First-principles data

r2SCAN meta-GGA run on orthorhombic Nd₃Cu₄Ge₄ (No. 71) finished: E_form = -0.66 eV per atom